Computed values

| Formula | System | Method | Shortest Pd-H distance [Å] | H-Pd-H angle [degrees] |
|---|---|---|---|---|
| gaseous PdH2⁺ | doublet, rearranged, cation of: palladium dihydride | ωB97X-D3(BJ) | 1.902 | 24 |